Compound  Theory  Remark  Result
Al in fcc Cu: grain-boundary diffusion, Σ9 (114)[1-10] symmetric tilt  RPBE  the same calculation in r2SCAN missed its lab check; may depend on the cell's width  migration energy of the Al interstitial or interstitialcy along [22-1] 0.54 eV
grain boundary diffusion of Al in bcc Mo along the Σ5(310)[001] symmetric tilt boundary  r2SCAN  this method missed its lab check  migration energy of the Al interstitial or interstitialcy along [001] 1.09 eV; migration energy of the Al interstitial or interstitialcy along [1-30] 1.09 eV